DFT results

Q: What does HSE06+D3(BJ) give for W2Ta2Se6TeS [No. 8] (remark: doubtful: the cell and its end members may not have kept one structure)?
A: The mixing enthalpy with respect to Pm TaWSe3Te and Pm TaWSe3S is 0.801 meV per atom.